Compound & Symmetry & Method & Remark & ΔH$_{f}$ [eV/atom] \\
\hline
Ca$_{6}$OS$_{7}$V & I4mm, tetragonal & DFT (r2SCAN) & doubtful: it includes the strain energy of another functional's geometry & -2.2 \\